Relaxed structures from a DFT study of W(NtBu)2(NMe2)2 adsorbed on chlorinated rutile TiO2(110), with 2.6 terminal Cl and 2.6 bridging Cl per nm²

They can include metastable forms and reference structures, such as a clean host or a free molecule. Learned potentials proposed many of the starting structures, and made any amorphous part.

A slab (C12Cl12H54N4O150Ti72W, net moment 0.9 μB), relaxed in r2SCAN+rVV10 with the first 108 atoms held:
305
Lattice="17.7045 0 0 0 12.9648 0 0 0 35" pbc="T T F"
H 0.857 6.479 5
H 3.808 6.479 5
H 6.759 6.479 5
H 9.71 6.479 5
H 12.66 6.479 5
H 15.611 6.479 5
H 0.857 12.962 5
H 3.808 12.962 5
H 6.759 12.962 5
H 9.71 12.962 5
H 12.66 12.962 5
H 15.611 12.962 5
H 2.945 4.038 5.433
H 5.896 4.038 5.433
H 8.846 4.038 5.433
H 11.797 4.038 5.433
H 14.748 4.038 5.433
H 17.698 4.038 5.433
O 2.939 6.291 5.391
O 5.889 6.291 5.391
O 8.84 6.291 5.391
O 11.791 6.291 5.391
O 14.742 6.291 5.391
O 17.692 6.291 5.391
H 2.945 10.521 5.433
H 5.896 10.521 5.433
H 8.846 10.521 5.433
H 11.797 10.521 5.433
H 14.748 10.521 5.433
H 17.699 10.521 5.433
O 2.938 12.774 5.391
O 5.889 12.773 5.391
O 8.84 12.773 5.391
O 11.791 12.773 5.391
O 14.742 12.773 5.391
O 17.692 12.774 5.391
O 0 3.241 6.001
O 2.951 3.241 6.001
O 5.902 3.241 6.001
O 8.852 3.241 6.001
O 11.803 3.241 6.001
O 14.754 3.241 6.001
O 0 9.724 6.001
O 2.951 9.724 6.001
O 5.901 9.724 6.001
O 8.852 9.724 6.001
O 11.803 9.724 6.001
O 14.754 9.724 6.001
Ti 0 0 7.27
Ti 2.951 0 7.27
Ti 5.902 0 7.27
Ti 8.852 0 7.27
Ti 11.803 0 7.27
Ti 14.754 0 7.27
O 1.475 1.269 7.27
O 4.426 1.269 7.27
O 7.377 1.269 7.27
O 10.328 1.269 7.27
O 13.278 1.269 7.27
O 16.229 1.269 7.27
Ti 1.475 3.241 7.27
Ti 4.426 3.241 7.27
Ti 7.377 3.241 7.27
Ti 10.328 3.241 7.27
Ti 13.278 3.241 7.27
Ti 16.229 3.241 7.27
O 1.475 5.214 7.27
O 4.426 5.214 7.27
O 7.377 5.214 7.27
O 10.328 5.214 7.27
O 13.278 5.214 7.27
O 16.229 5.214 7.27
Ti 0 6.482 7.27
Ti 2.951 6.482 7.27
Ti 5.902 6.482 7.27
Ti 8.852 6.482 7.27
Ti 11.803 6.482 7.27
Ti 14.754 6.482 7.27
O 1.475 7.751 7.27
O 4.426 7.751 7.27
O 7.377 7.751 7.27
O 10.328 7.751 7.27
O 13.278 7.751 7.27
O 16.229 7.751 7.27
Ti 1.475 9.724 7.27
Ti 4.426 9.724 7.27
Ti 7.377 9.724 7.27
Ti 10.328 9.724 7.27
Ti 13.278 9.724 7.27
Ti 16.229 9.724 7.27
O 1.475 11.696 7.27
O 4.426 11.696 7.27
O 7.377 11.696 7.27
O 10.328 11.696 7.27
O 13.278 11.696 7.27
O 16.229 11.696 7.27
O 0 3.241 8.538
O 2.951 3.241 8.538
O 5.902 3.241 8.538
O 8.852 3.241 8.538
O 11.803 3.241 8.538
O 14.754 3.241 8.538
O 0 9.724 8.538
O 2.951 9.724 8.538
O 5.901 9.724 8.538
O 8.852 9.724 8.538
O 11.803 9.724 8.538
O 14.754 9.724 8.538
O 0.009 6.461 9.286
O 2.964 6.466 9.294
O 5.893 6.468 9.281
O 8.882 6.466 9.271
O 11.835 6.463 9.309
O 14.734 6.458 9.304
O 0.032 12.949 9.273
O 2.98 12.945 9.31
O 5.883 12.939 9.305
O 8.861 12.943 9.286
O 11.815 12.949 9.292
O 14.748 12.95 9.278
Ti 7.384 6.463 10.356
Ti 16.163 6.47 10.449
Ti 16.237 12.945 10.354
Ti 7.316 12.951 10.445
O 1.47 1.963 10.542
O 4.434 1.963 10.546
O 7.387 1.962 10.529
O 10.335 1.96 10.535
O 13.293 1.962 10.545
O 16.233 1.956 10.528
Ti 0.013 3.239 10.539
Ti 5.908 3.231 10.545
Ti 11.806 3.243 10.52
O 1.466 4.49 10.545
O 4.436 4.497 10.534
O 7.383 4.502 10.53
O 10.338 4.492 10.543
O 16.236 4.485 10.547
Ti 1.498 6.479 10.486
Ti 10.447 6.466 10.494
O 1.482 8.443 10.537
O 4.44 8.445 10.546
O 7.381 8.439 10.529
O 10.324 8.446 10.541
O 16.239 8.445 10.531
Ti 2.953 9.724 10.518
Ti 8.867 9.722 10.538
Ti 14.76 9.714 10.548
O 1.487 10.974 10.544
O 7.383 10.968 10.548
O 10.319 10.972 10.544
O 13.288 10.979 10.533
O 16.235 10.984 10.528
Ti 1.594 12.948 10.497
Ti 10.356 12.962 10.494
Ti 2.964 3.214 10.579
Ti 8.851 3.226 10.641
Ti 14.756 3.21 10.557
O 13.293 4.481 10.577
Ti 4.349 6.455 10.598
O 13.287 8.446 10.55
Ti -0.002 9.71 10.645
Ti 5.905 9.693 10.559
Ti 11.817 9.698 10.587
O 4.44 10.964 10.577
Ti 13.196 12.938 10.596
Ti 13.307 6.47 10.736
Ti 4.458 12.951 10.736
O 0.009 6.459 11.782
O 2.954 6.465 11.824
O 5.925 6.477 11.804
O 8.834 6.473 11.774
O 14.795 6.47 11.846
O 8.863 12.941 11.785
O 11.805 12.947 11.817
O 5.942 12.953 11.847
O 14.779 12.955 11.799
O 17.681 12.951 11.782
O 11.792 6.463 11.854
O 2.941 12.946 11.856
O 2.976 3.233 12.497
O 5.911 3.236 12.498
O 8.85 3.233 12.544
O 11.793 3.222 12.509
O 2.941 9.705 12.51
O 11.828 9.72 12.503
O 14.763 9.728 12.502
O 17.701 9.725 12.546
O 14.789 3.216 12.584
O 17.69 3.212 12.571
O 5.935 9.7 12.583
O 8.842 9.703 12.57
Ti 8.862 6.465 13.538
Ti 0.006 12.948 13.547
Ti 14.751 0.021 13.582
Ti 0.012 6.469 13.551
Ti 5.907 6.501 13.593
Ti 8.869 12.95 13.555
Ti 16.25 3.241 13.693
Ti 7.403 9.722 13.689
O 1.45 1.245 13.818
O 7.434 1.245 13.807
O 10.304 1.237 13.848
O 13.297 1.246 13.842
Ti 1.651 3.225 13.837
Ti 7.255 3.241 13.806
Ti 10.387 3.221 13.808
O 1.471 5.209 13.829
O 10.279 5.207 13.817
O 1.45 7.719 13.838
O 10.304 7.727 13.817
O 16.285 7.728 13.805
Ti 1.534 9.7 13.811
Ti 16.104 9.728 13.813
O 1.427 11.69 13.826
O 4.428 1.217 13.869
O 16.237 1.238 13.898
Ti 13.153 3.264 13.884
O 4.473 5.24 13.88
O 7.382 5.231 13.858
O 13.301 5.21 13.883
O 16.274 5.193 13.861
O 4.449 7.727 13.852
O 7.39 7.723 13.883
O 13.279 7.7 13.873
Ti 4.301 9.741 13.88
Ti 10.506 9.712 13.851
O 4.446 11.693 13.882
O 7.422 11.678 13.861
O 10.329 11.698 13.852
O 13.323 11.727 13.894
O 16.227 11.723 13.893
Ti 5.936 0.01 14.027
Ti 4.462 3.22 13.952
Ti 2.962 6.454 14.016
Ti 11.787 6.475 14.036
Ti 14.786 6.494 14.033
Ti 13.312 9.707 13.965
Ti 2.936 12.954 14.029
Ti 11.815 12.947 14.068
O 2.986 3.229 15.023
O 5.917 3.214 15.021
O 11.769 3.236 14.998
O 2.919 9.712 15
O 11.837 9.71 15.033
O 14.771 9.692 15.024
Cl 0.076 3.229 15.656
Cl 8.85 3.225 15.668
Cl 14.703 3.16 15.662
Cl 0 9.697 15.669
Cl 5.853 9.672 15.657
Cl 8.918 9.702 15.651
Cl 6.113 0.098 16.246
Cl 14.974 6.568 16.247
Cl 11.784 0.026 16.284
H 7.614 6.428 16.332
Cl 11.59 6.445 16.251
Cl 2.897 6.463 16.251
Cl 2.75 12.949 16.253
H 5.906 6.906 16.526
H 6.367 5.177 16.555
C 6.673 6.187 16.834
H 3.127 3.419 17.302
H 3.67 8.89 17.528
H 1.164 4.688 17.986
H 1.274 8.187 18.05
H 8.903 5.462 18.249
H 8.295 7.938 18.236
H 3.3 10.495 18.168
C 3.493 3.434 18.336
H 4.581 3.437 18.323
C 6.896 6.287 18.35
H 6.6 8.432 18.389
C 3.659 9.498 18.433
H 7.638 4.255 18.53
C 7.343 7.704 18.717
H 0.941 9.783 18.741
H 3.141 2.515 18.822
C 7.963 5.268 18.77
H 4.679 9.585 18.812
C 1.529 4.648 19.02
N 2.979 4.602 19.03
N 5.67 5.966 19.022
C 1.313 8.781 18.965
H 1.115 3.744 19.482
C 2.752 8.859 19.486
H 1.166 5.524 19.553
H 0.658 8.323 19.709
H 8.143 5.334 19.845
W 4.103 6.011 19.833
N 3.19 7.52 19.782
H 7.466 7.792 19.798
H 2.466 10.696 20.594
C 2.796 9.673 20.785
H 3.812 9.702 21.181
H 6.048 4.345 21.33
H 2.139 9.232 21.537
N 4.437 5.628 21.739
C 5.505 4.751 22.181
H 2.911 6.852 22.489
H 5.1 3.919 22.77
H 6.211 5.298 22.819
C 3.689 6.184 22.85
H 3.227 5.383 23.442
H 4.356 6.744 23.518
